- dissociative electron ionisation of an isolated Si(NCO)₄ molecule into Si(NCO)₃⁺, neutral NCO and 2 outgoing electrons: PBE0-D3(BJ)//ωB97X-D3(BJ) (remark: not checked against measurements) thermochemical threshold at 0 K 12.53 eV
- dissociative electron ionisation of an isolated SiH(CF₃) molecule into SiH⁺, neutral CF₃ and 2 outgoing electrons: B2GP-PLYP-D3(BJ)//ωB97X-D3(BJ) (remark: not checked against measurements) thermochemical threshold at 0 K 10.80 eV